Simulation summary

- Al4InIrSc [P4/mmm]: DFT (r2SCAN) total magnetic moment per atom 0.00 Bohr magnetons per atom